Computed values

Cu2InAlTe4 (space group I-4); HSE12+SOC; calculated electronic band gap 1.5 eV
GaBiTe3 (space group No. 36); r2SCAN+D3(BJ); calculated electronic band gap 1.2 eV